- clean (111) surface of aluminum, recoil ejection of Al from the surface, kick 50° from the outward normal at a random open azimuth to the Al atom, which has 9 Al-Al bonds to the surface and is outermost, 0.83 nm² cell at 0 K: r2SCAN meta-GGA mean length of its Al-Al bonds to the surface (before the kick) 2.83 Å, Bader charge of the kicked Al (before the kick) 0.01 e, mean Bader charge of the Al bonded to it (before the kick) 0.00 e